- diamond (carbon), Mo_C center, net spin moment: 1 μB for charge +1, 2 μB for charge 0: HSE06 hybrid DFT (+/0) donor level above the valence band 0.79 eV, (+/0) donor level below the conduction band 4.51 eV
- reaction 2 Ru(chd)(CO)3(g) + 9 SiH2Cl2(g) → Ru2Si3(s) + 2 C6H6(g) + 6 SiHCl3(g) + 6 CO(g) + 8 H2(g), chd: 1,3-cyclohexadiene: ωB97M(2) with measured sublimation enthalpies and rev-vdW-DF2's formation energy of the solid (remark: the same calculation in ωB97M-V missed its lab check) 298 K reaction enthalpy 0.20 eV
- a shorted capacitor of polar (Pca21) Hf0.5Zr0.5O2 (001) between Mo(110) electrodes, 8 cation planes thick, ordered alloy, bcc Mo strained to fit the film, abrupt single-domain model, polarization counted from cubic fluorite, with Ti in place of all the outermost cations at its top interface, polarized away from the top interface: r2SCAN+rVV10 (remark: not checked against measurements) normalized out-of-plane polarization P/P_bulk in the middle of the film 105 %
- a free-standing (001) film of 6 cation layers cut from monoclinic (P21/c) HfO2, 1×2 cell, bare: r2SCAN+rVV10 (remark: not checked against measurements; the k-mesh can miss a band edge) ionisation energy (mean of both faces) 8.02 eV, χ (mean of both faces) 3.37 eV, computed electronic band gap (counting any surface states) 4.7 eV
- CH3CH2CH2(a) → CH3CH2CH(a) + H(a) on the Si-terminated (112) face of the tetragonal polymorph of MoSi2: optB88-vdW//rev-vdW-DF2 (remark: not checked against measurements) reaction energy for separately adsorbed reactants and products 0.41 eV
- alpha-quartz silica (P3221), Ge_Si-N_O complex, charge 0, C1 symmetry, local vibrational mode: the only one, an asymmetric Si-N-Ge stretch, in a phonon gap: r2SCAN meta-GGA fraction of the mode's kinetic energy localized on the defect's N atom 0.72, kinetic energy distribution (KED) fraction for one silicon atom 1.72 Å from the defect's nitrogen 0.17, kinetic energy distribution (KED) fraction for one germanium atom 1.80 Å from the defect's nitrogen 0.03, angle of the mode eigenvector to the crystallographic c axis at the defect's nitrogen atom 58 °
- amorphous In-Ga oxide (In:Ga = 1:1), Ga atom (bonded to 5 O at 1.88 to 2.04 Å) (the higher in coupling of 2 such), defect-free, quenched sample 3: LAK on r2SCAN geometries (remark: such values missed their lab check; a learned potential made the glass) C_Q (e²qQ/h) of ⁷¹Ga 14.4 MHz
- electron-induced dipolar dissociation of gaseous Al(SiH3)Cl into Cl⁻ and Al(SiH3)⁺: r2SCAN-D4//ωB97X-D3(BJ) (remark: not checked against measurements) thermochemical threshold at 0 K 7.79 eV
- WO3(001) (monoclinic, clean surface), ordered monolayer of the thiol C8H18S (R-SH → RS* + H*, R = octyl, H* on a surface anion), areal density 3.69 nm⁻², 2-molecule supercell: rev-vdW-DF2 (remark: not checked against measurements; protons moved, so the layer isn't quite the equation's product) reaction energy per molecule relative to the uncoated surface and gas-phase molecules (negative = favorable) -1.51 eV, monolayer formation energy per unit area from the uncoated surface and the gas (negative if favourable) -5.6 eV/nm²
- an O vacancy with added Cl near the interface of amorphous Al2O3 on bixbyite In2O3(001), 0.0 Å into the bixbyite In2O3 from interface 1: r2SCAN meta-GGA (remark: one site in one model; includes a wider rearrangement of the stack; not checked against measurements) energy required to remove the Cl atom to a free neutral atom at fixed defect charge +1 5.07 eV, energy released on capturing an isolated chlorine atom from vacuum (EF − EV = 0 in bixbyite In2O3) 3.32 eV, binding energy with respect to free atomic chlorine for a mid-gap Fermi level in bixbyite-type In2O3 (positive means favourable) 4.15 eV, Cl binding energy Eb (free-atom reference, positive if bound, EF at the bixbyite In2O3 CBM) 4.61 eV
- amorphous InGaZnO4 of low density (5.53 g/cm³), O atom (bonded to 3 In and 1 Ga; 2.74 Å from the defect) at an O vacancy (charge 0; the missing O was bonded to 2 In, 1 Ga and 1 Zn; nearest metals Zn at 1.5 Å, Ga at 1.6 Å, In at 2.3 Å, In at 2.6 Å and Zn at 3.8 Å): HSE06 on r2SCAN geometries (remark: such values missed their lab check; a learned potential made the glass) oxygen-17 quadrupolar coupling C_Q -2.82 MHz
- silicon substituting for aluminum at the 180-degree domain wall on (10-10) in wurtzite AlN, IDB* zigzag inversion boundary, net charge +1 on the defect, defect density on the wall 1 per 185 Å², wall moving as a whole flat front: PBEsol on r2SCAN+rVV10 geometries (remark: not checked against measurements) Eb of the pristine domain wall (same wall area) 5.594 eV
- SiF2I adsorbed on the Co/Si-terminated CoSi(100) surface: optB88-vdW//rev-vdW-DF2 (remark: the same calculation in rev-vdW-DF2 missed its lab check) reaction energy of formation from gaseous HF, SiH4, HI and H2 -5.10 eV
- clean (110) facet of W, reaction Mo(NMe2)4 → Mo(NMe2)3* + NMe2* (Mo(NMe2)4 = tetrakis(dimethylamido)molybdenum) at a full inhibitor layer of butanethiol (bound by BuSH → C4H9* + S* + ½ H2; 2.7 per nm²), less one molecule per cell,, 1.48 nm² supercell, gas pressure 10 Pa: transition-state theory on optB88-vdW//r2SCAN+rVV10 (remark: not checked against measurements; from a constrained structure, not a true saddle; its electronic state is in doubt; the inhibitors move aside, over an unknown barrier; the top may be a constrained point on the way into the layer; with estimated vibrations) log10 of the net rate per site in s⁻¹ at 150 °C, ignoring competing reactions -8.0, log10 of the net rate per site in s⁻¹ at 250 °C, ignoring competing reactions -6.9, log10 of the net rate per site in s⁻¹ at 350 °C, ignoring competing reactions -6.7
- dissociative ionization of gas-phase YCl3 by electron impact to give YCl2⁺ + Cl + 2e⁻: B2GP-PLYP-D3(BJ)//ωB97X-D3(BJ) (remark: not checked against measurements) thermochemical threshold at 0 K 11.86 eV
- gas-phase silylation reaction RhH(CO)4 + Si2H6 → Rh(SiH3)(CO)4 + SiH4: ωB97X-D3(BJ) reacting Rh-H bond length in reactant 1 1.58 Å, BO_Mayer(Rh–H) of the reacting bond in reactant 1 0.78, Hirshfeld stockholder charge of the first reactant's rhodium atom 0.16 e, bond length r(Si–Si) for the reacting bond of reactant 2 2.33 Å, Mayer bond order of the reacting Si–Si bond in the second reactant 0.95, q_Hirshfeld(Si) at the reaction site in reactant 2 0.2 e
- (NH2 + H)/Si(100)-(2×1) (one pair per dimer, all NH2 on one side of the row), C atom (bonded to 3 H and In; one of 3 alike) of intact adsorbed InMe3, θ = 0.85 nm⁻²: HSE06 ΔSCF on r2SCAN+rVV10 geometries (remark: not checked against measurements) C 1s core-level shift (CLS) referenced to C with 3 H and one In as bonded neighbors in the free TMIn molecule -2.00 eV
- [Fe(H2O)6]3+ + C3H6NO3- = [Fe(C3H6NO3)(H2O)4]2+ + 2 H2O (aqueous), ligand, in any protonation state: L-serinate: ωB97M-V/C-PCM//B3LYP-D4 with no outer waters (remark: the same calculation in ωB97M-V/SMD missed its lab check) log10 K_assoc at T = 25 °C 35.2
- amorphous phase of In-Ga-Zn-O with 5:1:6 cation stoichiometry, Zn atom (bonded to 5 O; 3.51 Å from the defect) at interstitial H (charge -1; as H on metal; nearest metals In at 1.9 Å, Zn at 1.9 Å, Zn at 3.0 Å, In at 3.1 Å and In at 3.3 Å): r2SCAN meta-GGA (remark: not checked against measurements; a learned potential made the glass; usually not the lowest form at this charge; without the cell's charged background, about 0.2 eV higher per unit of positive charge; with the core hole its sign may differ) initial-state Zn 1s core-level binding energy shift relative to the Zn average in the defect-free film 0.14 eV, initial-state Zn 1s core-level binding energy shift relative to the same atom in the defect-free structure 0.04 eV
- monoclinic zirconia, C_O center, charge -1, spin 1/2, on the O site with 4 Zr at a mean 2.21 Å, about C1 symmetry, nucleus: O with 4 Zr at 2.14 to 2.28 Å, 2.68 Å from the atom with the most spin: PBEsol on HSE06 geometries (remark: this charge is never the stable one) ¹⁷O Fermi contact term -4.06 MHz, anisotropic part b of the ¹⁷O hyperfine interaction (A∥ = a_iso + 2b) -4.75 MHz, ¹⁷O quadrupole coupling constant -0.85 MHz, integrated spin magnetization in the atom's Voronoi volume 0.028 electrons
- B1 magnesium oxide, Ge_Mg center, [defect] = 1×10²⁰ cm⁻³, q = +2, ignoring scattering from mobile carriers: PBEsol (partly with r2SCAN force constants) + T-matrix and Boltzmann transport (remark: the same calculation in r2SCAN missed its lab check on dopants that give free carriers) average defect scattering rate of 2 THz phonons from mass contrast alone 0.51 ns⁻¹, average defect scattering rate of 3 THz phonons from mass contrast alone 4.0 ns⁻¹, average defect scattering rate of 4 THz phonons from mass contrast alone 28 ns⁻¹, average defect scattering rate of 6 THz phonons from mass contrast alone 150 ns⁻¹, average defect scattering rate of 8 THz phonons from mass contrast alone 31 ns⁻¹, average defect scattering rate of 12 THz phonons from mass contrast alone 18 ns⁻¹
- gaseous chlorodimethylgallium (GaMe2Cl), C atom (bonded to 3 H and Ga; one of 2 alike), isolated molecular species: RPBE ΔSCF on r2SCAN+rVV10 geometries (remark: its lab check passed, but lacked some of these elements) C 1s BE (vs. E_vac, one-point calibration to experiment) 290.19 eV, ΔEB(C 1s) relative to C bound to 4 H in CH4(g) -0.65 eV
- gas-phase reaction ScCl2(NEtMe) → ScCl2 + NEtMe: a collision-limit estimate on PBE0-D3(BJ) (remark: not checked against measurements) upper-limit estimate of log10(k∞ / s⁻¹) at T = 200 °C -20.6, upper-limit estimate of log10(k∞ / s⁻¹) at T = 300 °C -13.6, upper-limit estimate of log10(k∞ / s⁻¹) at T = 400 °C -8.8
- a-Ga-Zn-O (cation ratio Ga:Zn = 1:5), O atom (bonded to 1 Ga and 2 Zn; 3.18 Å from the defect) at an O vacancy (charge 0; the missing O was bonded to 1 Ga and 3 Zn; nearest metals Zn at 1.3 Å, Zn at 1.6 Å, Zn at 1.8 Å, Ga at 2.3 Å and Zn at 3.3 Å): r2SCAN meta-GGA (remark: such values missed their lab check; a learned potential made the glass) oxygen-17 quadrupolar coupling C_Q 5.43 MHz, asymmetry parameter of the nuclear quadrupole interaction 0.39